Simulation summary

According to r²SCAN, MgZnSe2 (space group Pna21) has an average electron effective mass of 0.18 m₀.
At the r2SCAN+D3(BJ) level, AsSI (space group P2₁/m, No. 11) shows an average electron effective mass of 0.27 m₀.
According to PBEsol, Tl₂SnSTe₂ (space group P3m1, No. 156) has a calculated band-gap energy of 0.00 eV.
According to r²SCAN, Hf2Ir (space group I4/mcm) has a cell volume per atom of 19.8 Å³ per atom.